Computed values

At the r2SCAN meta-GGA level, Sc₆Bi₄SeS in C2 shows a ρ of 6.880 g/cm3, an average nearest-neighbor distance ⟨dNN⟩ of 2.806 angstrom, a lattice parameter a of 7.164 angstrom, a b lattice parameter of 12.30 angstrom, a cell length c of 7.062 angstrom and an interaxial angle β in the conventional cell of 109.3 deg.

At the r2SCAN meta-GGA level, Fe₁₀InSn in C2/m shows a ρ of 8.291 g/cm3, an average nearest-neighbor distance ⟨dNN⟩ of 2.517 angstrom, a lattice parameter a of 8.385 angstrom, a b lattice parameter of 8.467 angstrom, a cell length c of 4.937 angstrom and an interaxial angle β in the conventional cell of 115.1 deg.

At the r2SCAN meta-GGA level, ScHf2TiC4 in P2/m shows a ρ of 8.654 g/cm3, an average nearest-neighbor distance ⟨dNN⟩ of 2.269 angstrom, a lattice parameter a of 5.581 angstrom, a b lattice parameter of 3.235 angstrom, a cell length c of 5.613 angstrom and an interaxial angle β in the conventional cell of 109.5 deg.

According to r2SCAN meta-GGA, MgSn₂Bi₂ in R-3m has a ρ of 7.494 g/cm3, an average nearest-neighbor distance ⟨dNN⟩ of 3.061 angstrom, a lattice parameter a of 4.420 angstrom, a cell length c of 26.70 angstrom and a mean distance d_avg of the 6 nearest atoms from the Bi site of 3.081 angstrom.

According to r2SCAN meta-GGA, La₆CuPdAl₆Si₄ in P-62m has a ρ of 5.304 g/cm3, an average nearest-neighbor distance ⟨dNN⟩ of 2.850 angstrom, a lattice parameter a of 7.224 angstrom, a cell length c of 8.850 angstrom and a mean distance d_avg of the 9 nearest atoms from the Pd site of 2.827 angstrom.

According to DFT (PBEsol), Fe₂Co in Cmcm has a ρ of 8.602 g/cm3, an average nearest-neighbor distance ⟨dNN⟩ of 2.417 angstrom, a lattice parameter a of 3.954 angstrom, a b lattice parameter of 11.92 angstrom, a cell length c of 2.795 angstrom and a mean distance d_avg of the 12 nearest atoms from the Co site of 2.550 angstrom.

According to r2SCAN meta-GGA, Ta2Nb2MoP5 in P-6m2 (P-6m2 order with 0% unlike pairs) has a ρ of 8.511 g/cm3, an average nearest-neighbor distance ⟨dNN⟩ of 2.513 angstrom, a lattice parameter a of 3.308 angstrom and a cell length c of 32.89 angstrom.

At the HSE06 hybrid DFT level, CsRbK₂Ca₄Bi₄ in I4mm shows a ρ of 4.160 g/cm3, an average nearest-neighbor distance ⟨dNN⟩ of 3.410 angstrom, a lattice parameter a of 7.715 angstrom, a cell length c of 17.34 angstrom and a mean distance d_avg of the 4 nearest atoms from the Bi site of 3.238 angstrom.

According to r2SCAN meta-GGA, AgGaOS in P2₁/c has a ρ of 5.140 g/cm3, an average nearest-neighbor distance ⟨dNN⟩ of 2.095 angstrom, a lattice parameter a of 9.150 angstrom, a b lattice parameter of 5.275 angstrom, a cell length c of 6.043 angstrom and an interaxial angle β in the conventional cell of 91.14 deg.

According to r2SCAN meta-GGA, WMoRuCo3 in R3m has a ρ of 11.96 g/cm3, an average nearest-neighbor distance ⟨dNN⟩ of 2.497 angstrom, a lattice parameter a of 4.698 angstrom, a cell length c of 12.15 angstrom and a mean distance d_avg of the 16 nearest atoms from the W site of 2.839 angstrom.

According to r2SCAN meta-GGA, Sr₈NbRuO₁₂ in R-3 has a ρ of 5.420 g/cm3, an average nearest-neighbor distance ⟨dNN⟩ of 2.233 angstrom, a lattice parameter a of 9.822 angstrom, a cell length c of 11.96 angstrom and a mean distance d_avg of the 6 nearest atoms from the Nb site of 2.013 angstrom.

At the HSE06 hybrid DFT level, NaAlS₂ in R3m shows a ρ of 2.429 g/cm3, an average nearest-neighbor distance ⟨dNN⟩ of 2.483 angstrom, a lattice parameter a of 3.562 angstrom, a cell length c of 21.30 angstrom and a mean distance d_avg of the 4 nearest atoms from the Na site of 2.726 angstrom.

According to r2SCAN meta-GGA, CsRhSe₂ in R-3m has a ρ of 6.380 g/cm3, an average nearest-neighbor distance ⟨dNN⟩ of 2.789 angstrom, a lattice parameter a of 3.917 angstrom, a cell length c of 23.14 angstrom and a mean distance d_avg of the 6 nearest atoms from the Cs site of 3.505 angstrom.

At the r2SCAN meta-GGA level, Ca2GeF8 in C2/m shows a ρ of 3.568 g/cm3, an average nearest-neighbor distance ⟨dNN⟩ of 1.961 angstrom, a lattice parameter a of 9.376 angstrom, a b lattice parameter of 7.149 angstrom, a cell length c of 4.485 angstrom and an interaxial angle β in the conventional cell of 109.3 deg.

According to r2SCAN meta-GGA, MgCu2GeTe4 in Pmm2 has a ρ of 5.338 g/cm3 and an average nearest-neighbor distance ⟨dNN⟩ of 2.595 angstrom.

At the r2SCAN+rVV10 level, ordered GeSe₀.₂₅S₀.₇₅ in P1 shows a ρ of 3.982 g/cm3, an average nearest-neighbor distance ⟨dNN⟩ of 2.426 angstrom, a lattice parameter a of 7.028 angstrom, a b lattice parameter of 7.590 angstrom and a cell length c of 7.593 angstrom.

At the r2SCAN meta-GGA level, RbCoO6Br in P312 shows a ρ of 4.119 g/cm3, an average nearest-neighbor distance ⟨dNN⟩ of 1.923 angstrom, a lattice parameter a of 4.813 angstrom, a cell length c of 6.435 angstrom and a mean distance d_avg of the 6 nearest atoms from the Br site of 1.801 angstrom.

According to HSE06+D3, Al₃GaGe₄Se₄ in C2/m has a ρ of 4.195 g/cm3, an average nearest-neighbor distance ⟨dNN⟩ of 2.439 angstrom, a lattice parameter a of 13.41 angstrom, a b lattice parameter of 7.741 angstrom, a cell length c of 12.39 angstrom and an interaxial angle β in the conventional cell of 111.2 deg.

According to DFT (PBEsol), Li2GeSe3 in Cm has a ρ of 3.853 g/cm3, an average nearest-neighbor distance ⟨dNN⟩ of 2.345 angstrom, a lattice parameter a of 6.966 angstrom, a b lattice parameter of 12.29 angstrom, a cell length c of 6.699 angstrom and an interaxial angle β in the conventional cell of 103.7 deg.

According to r2SCAN meta-GGA, CaNi₂Sb₂ in C2/m has a ρ of 6.593 g/cm3, an average nearest-neighbor distance ⟨dNN⟩ of 2.632 angstrom, a lattice parameter a of 5.991 angstrom, a b lattice parameter of 6.381 angstrom, a cell length c of 5.943 angstrom and an interaxial angle β in the conventional cell of 117.2 deg.

At the r2SCAN meta-GGA level, tetragonal U₃Si shows a ρ of 16.28 g/cm3, an average nearest-neighbor distance ⟨dNN⟩ of 2.860 angstrom, a lattice parameter a of 5.955 angstrom, a cell length c of 8.539 angstrom and a minimum nearest-neighbour distance for U of 2.821 angstrom. As measured, it has a density of 15.6 g/cm³ and a = 6.017, c = 8.679 Å (body-centered tetragonal, X-ray diffraction).

At the r2SCAN+D3(BJ) level, Tl₃Ga₃Se₄Te₂ in Cm shows a ρ of 6.477 g/cm3, an average nearest-neighbor distance ⟨dNN⟩ of 2.555 angstrom, a lattice parameter a of 16.94 angstrom, a b lattice parameter of 4.041 angstrom, a cell length c of 12.52 angstrom and an interaxial angle β in the conventional cell of 123.6 deg.

According to DFT (PBEsol), Pd₃In₄ in C2/m has a ρ of 8.940 g/cm3, an average nearest-neighbor distance ⟨dNN⟩ of 2.709 angstrom, a lattice parameter a of 7.151 angstrom, a b lattice parameter of 4.175 angstrom, a cell length c of 9.979 angstrom and an interaxial angle β in the conventional cell of 103.9 deg.

At the r2SCAN meta-GGA level, SbTe₂ in C2/m shows a ρ of 6.266 g/cm3, an average nearest-neighbor distance ⟨dNN⟩ of 2.894 angstrom, a lattice parameter a of 15.56 angstrom, a b lattice parameter of 4.258 angstrom, a cell length c of 6.320 angstrom and an interaxial angle β in the conventional cell of 107.4 deg.

According to r2SCAN meta-GGA, CaZr₂Mo in P4/mmm has a ρ of 5.209 g/cm3, an average nearest-neighbor distance ⟨dNN⟩ of 2.972 angstrom, a lattice parameter a of 3.382 angstrom, a cell length c of 8.875 angstrom and a mean distance d_avg of the 14 nearest atoms from the Ca site of 3.754 angstrom.

According to r2SCAN meta-GGA, cubic CsPbCl3 in Pm-3m (+1% biaxial strain in the (001) plane) has a ρ of 4.005 g/cm3, an average nearest-neighbor distance ⟨dNN⟩ of 3.079 angstrom, a minimum first-shell distance around Cl of 2.826 angstrom, a longest center-to-vertex distance in the Cl coordination polyhedron of 2.862 angstrom and a perpendicular strain ε⊥ along the (001) normal of -0.283 %. In experiments on unstrained CsPbCl3 (cubic perovskite, Pm-3m), the density is 4.168 g/cm³ (323 K, X-ray).

At the r2SCAN meta-GGA level, Hg₅Mg₂Se₇ in R-3m shows a ρ of 8.302 g/cm3, an average nearest-neighbor distance ⟨dNN⟩ of 2.827 angstrom, a lattice parameter a of 4.002 angstrom, a cell length c of 69.40 angstrom and a mean distance d_avg of the 6 nearest atoms from the Se site of 2.841 angstrom.

At the r2SCAN meta-GGA level, rhombohedral LaAlO₃ shows a ρ of 6.530 g/cm3, an average nearest-neighbor distance ⟨dNN⟩ of 2.025 angstrom, a lattice parameter a of 5.364 angstrom, a cell length c of 13.10 angstrom and a mean distance d_avg of the 6 nearest atoms from the Al site of 1.901 angstrom. Measurements on it find a density of 6.51 g/cm³ (pseudocubic perovskite, single crystal, 298 K) and a = 3.793 Å (perovskite, pseudocubic perovskite cell).

At the r2SCAN meta-GGA level, SiCP₂ in P1 shows a ρ of 2.647 g/cm3, an average nearest-neighbor distance ⟨dNN⟩ of 1.903 angstrom, a lattice parameter a of 5.538 angstrom, a b lattice parameter of 6.502 angstrom and a cell length c of 7.827 angstrom.

At the DFT (PBEsol) level, BaC₂ in C2/c shows a ρ of 3.962 g/cm3, an average nearest-neighbor distance ⟨dNN⟩ of 1.814 angstrom, a lattice parameter a of 7.569 angstrom, a b lattice parameter of 4.691 angstrom, a cell length c of 8.175 angstrom and an interaxial angle β in the conventional cell of 111.2 deg. As measured, BaC2 (I4/mmm) has a density of 3.9 g/cm³ (X-ray density).

At the HSE06+D3 level, rhombohedral S ((11-20) in-plane biaxial strain of -0.75%) shows a ρ of 2.071 g/cm3, an average nearest-neighbor distance ⟨dNN⟩ of 2.044 angstrom, a minimum first-shell distance around S of 2.044 angstrom and a longest center-to-vertex distance in the S coordination polyhedron of 2.044 angstrom. In experiments on unstrained S (epsilon rhombohedral (S6 rings), R-3), the density is 2.14 g/cm³.

At the r2SCAN meta-GGA level, Fe₅Pt₆Mn in Cmmm shows a ρ of 14.76 g/cm3, an average nearest-neighbor distance ⟨dNN⟩ of 2.657 angstrom, a lattice parameter a of 3.904 angstrom, a b lattice parameter of 11.71 angstrom, a cell length c of 7.406 angstrom and a mean distance d_avg of the 12 nearest atoms from the Mn site of 2.744 angstrom.